According to HSE06, the (001) surface of CoPt4Cu5 (space group P-1) (11.3 Å film) has a density of states N(E) averaged over approximately EF ± 0.2 eV of 0.276 states/eV per atom, a spin polarisation of the electronic states near the Fermi level of -11.92 % and a max. atomic spin moment ms of 2.498 μB. According to MS-PBEl, a (100)-oriented surface of WPd3 (space group Pmmn, #59) (9.0 Å film) has a density of states N(E) averaged over approximately EF ± 0.2 eV of 0.814 states/eV per atom. According to r2SCAN+rVV10, a (110)-oriented surface of TiV2Cr (space group P4/mmm, #123) (4.1 Å film) has a density of states N(E) averaged over approximately EF ± 0.2 eV of 1.333 states/eV per atom. According to PBEsol, SrRuRhP2 (space group I-4m2, #119) has a density of states N(E) averaged over approximately EF ± 0.2 eV of 0.361 states/eV per atom, a Voigt–Reuss–Hill shear modulus of 50.93 GPa, a Hill Young's modulus EH of 129.9 GPa, a c11 of 242.5 GPa, a c12 of 101.4 GPa and a c13 of 51.56 GPa. According to HSE06, the (10-10) surface of Zr3IrRh2Zn3 (space group P-62m) (18.8 Å film) has a density of states N(E) averaged over approximately EF ± 0.2 eV of 0.576 states/eV per atom. At the vdW-DF level, a (110)-oriented surface of ScIrCoIn (space group F-43m, #216) (6.7 Å film) shows a density of states N(E) averaged over approximately EF ± 0.2 eV of 0.733 states/eV per atom. According to r2SCAN, a (010)-oriented surface of HfTi2Sb (space group Cmcm, #63) (10.0 Å film) has a density of states N(E) averaged over approximately EF ± 0.2 eV of 0.983 states/eV per atom. According to vdW-DF2, a (100) surface slab of SrPd2InSn (about 9 Å thick (on the ordered crystal's own axes), with Si for the outermost Sn) has a density of states N(E) averaged over approximately EF ± 0.2 eV of 0.610 states/eV per atom. According to HSE06, Ti3RhPt2 (space group P4/mmm, #123) has a density of states N(E) averaged over approximately EF ± 0.2 eV of 0.786 states/eV per atom. At the PBEsol level, a (10-10)-oriented surface of Hf6ZnSn2 (space group P-62m, #189) (6.6 Å film) shows a density of states N(E) averaged over approximately EF ± 0.2 eV of 1.527 states/eV per atom. At the HSE06 level, the (100) surface of Y2ZrP3 (space group I4/mmm) (5.8 Å film) shows a density of states N(E) averaged over approximately EF ± 0.2 eV of 0.370 states/eV per atom. According to HSE06, the (110) surface of Ta5W (space group P4/mmm) (4.6 Å film) (remark: doubtful) has a density of states N(E) averaged over approximately EF ± 0.2 eV of 0.984 states/eV per atom. According to PBEsol, Co4Cu3 (space group R-3m, #166) has a density of states N(E) averaged over approximately EF ± 0.2 eV of 0.685 states/eV per atom, a spin polarisation of the electronic states near the Fermi level of -52.48 %, a Voigt–Reuss–Hill shear modulus of 90.74 GPa, a Hill Young's modulus EH of 236.9 GPa, a c11 of 368.7 GPa and a c12 of 143.8 GPa. At the LDA level, the (100) surface of SrCu2As2 (space group P4/nmm) (10.6 Å film) shows a density of states N(E) averaged over approximately EF ± 0.2 eV of 0.335 states/eV per atom. According to LDA, a (11-20)-oriented surface of Ni3Cu2Ga (space group P-3m1, #164) (7.9 Å film) has a density of states N(E) averaged over approximately EF ± 0.2 eV of 0.505 states/eV per atom. At the rev-vdW-DF2 level, a (110) surface slab of Zr2NbIn (about 12 Å thick, with Sn for the outermost In) shows a density of states N(E) averaged over approximately EF ± 0.2 eV of 1.188 states/eV per atom.